formula & symmetry & case & theory & remark & result \\
\hline
monoclinic TaBiBa$_2$O$_6$ & - & Pd$_\text{Bi}$, 1 of 4 replaced & DFT-r2SCAN & - & lattice constant a 10.41 Å; lattice constant b 6.012 Å; lattice constant c 6.062 Å; mean distance from the doped site to its 6 nearest neighbours 2.186 Å; change in volume per atom -2.502 % \\
In$_4$Pd$_2$Rh & I4/mmm & Va$_\text{Rh}^{0}$, relative to the pure elements, supercell of 28 atoms & DFT-PBEsol & - & defect formation energy 0.8 eV \\
Ca$_5$Ba$_4$Se$_3$Te$_6$ & C2 & - & rev-vdW-DF2 & doubtful: it includes the strain energy of another functional's geometry & energy of mixing from Ca3SeTe2 and Ba3SeTe2 in the P-3m1 structure 56.68 meV/atom \\
TiMo2S3Se3 & Cm & - & r2SCAN+D3(BJ) & - & energy of formation -1.0 eV/atom \\
Au8In2Ge & Immm & - & PET-MAD-S 1.6 (machine-learned potential) & - & energy of formation 0.0 eV/atom \\
SnCoTi(10$\bar{1}$0) slab & P6$_3$/mmc & slab thickness = 11.4 Å & r2SCAN+rVV10 & - & surface energy 2.2 J/m2 \\
In$_3$N$_2$As & Cm & Va$_\text{In}^{0}$ (site 4 of 6), relative to the pure elements, supercell of 36 atoms & DFT-PBEsol & - & defect formation energy 4.4 eV \\
Al$_3$IrFe$_2$(101) slab & P4/mmm & slab thickness = 11.0 Å & DFT (LDA) & - & computed band gap 0.0 eV \\